Simulation summary

Compound  Case  Functional  Remark  log10 of the reaction rate per free site (s⁻¹) from the gas at 1 Torr and 25 °C  log10 of the reaction rate per free site (s⁻¹) from the gas at 1 Torr and 250 °C  log10 of the reaction rate per free site (s⁻¹) from the gas at 1 Torr and 600 °C  log10 of the rate coefficient in s⁻¹ for crossing the activation barrier from the adsorbed state, 25 °C  log10 of the rate coefficient in s⁻¹ for crossing the activation barrier from the adsorbed state, 250 °C
Cl-terminated Si(100)-(2×1), one Cl per dimer atom  etch step (*Ge)2SiCl2 + Cl2(g) → (*Ge)SiCl3 + *GeCl (Cl2 breaking the Si-Ge back bond; once the site has reacted with 1 Cl2; Ge in place of two of the site's Si neighbours), 1.18 nm² cell  transition-state theory on HSE06-D3(BJ)//r2SCAN+rVV10  r2SCAN+rVV10 missed its lab check on barriers; a lower path may exist; includes the strain of a crowded layer  -5.3  -2.0  -0.1  1.3  5.6